DFT results

Task: estimate the DFT-PBE result for Y2TaNbO8 (P1).
Answer: mean bond length at the Ta site for 7-fold coordination 2.080 Å